First-principles data

* Ni2AgSn intermetallic (Ama2, no. 40), (1 0 0) surface plane, 8.8 Å film: DFT-r2SCAN surface energy 0.99 J/m2
* AgCu3 intermetallic (P4/mmm, no. 123), (1 1 0) surface plane, 11.4 Å film: DFT-r2SCAN surface energy 1.37 J/m2